According to HSE06 with spin–orbit coupling, electrons in Ba3Sb2O [Pbam] has a 900 K Seebeck coefficient when doped to 1e+18 carriers per cubic centimeter of -371 uV/K, a 900 K Seebeck coefficient when doped to 1e+19 carriers per cubic centimeter of -477 uV/K, a 900 K Seebeck coefficient when doped to 1e+20 carriers per cubic centimeter of -290 uV/K and a 900 K Seebeck coefficient when doped to 1e+21 carriers per cubic centimeter of -107 uV/K.
According to r2SCAN with spin–orbit coupling, electrons in Zr2HfN4 [Cmcm] (remark: The undoped crystal's own electrons and holes change the coefficient by 10 μV/K or more up to 10¹⁸ per cm³ at 300 K, up to 10¹⁹ at 600 K and up to 10²⁰ at 900 K, and the second set's often at heavier doping and lower temperature too. Those values hang on the gap, and on giving electrons and holes the same relaxation time. r2SCAN usually makes a gap too narrow. HSE06 gives these bands a gap of 0.71 eV) has a peak thermoelectric power factor per relaxation time at room temperature of 5.0 ×10¹⁰ W/(m K² s), a peak thermoelectric power factor per relaxation time at 600 K of 13 ×10¹⁰ W/(m K² s) and a peak thermoelectric power factor per relaxation time at 900 K of 22 ×10¹⁰ W/(m K² s).
At the r2SCAN level, LiMoO6P [P21/c] (at 300 K) shows a phonon thermal conductivity of 1.4 W/(m·K), an isotope-pure lattice thermal conductivity (LTC) of 1.5 W/(m·K), a lattice thermal conductivity at a grain size of 100 nm of 1.3 W/(m·K), a lattice thermal diffusivity of 0.65 mm²/s, a ρc_v of 2.23 MJ/(m³ K) and a heat-capacity-weighted anharmonic linewidth-to-frequency ratio in percent of 6.3.
According to r2SCAN, Ti2Si [I4/mcm] has a ħω_max of 56 meV.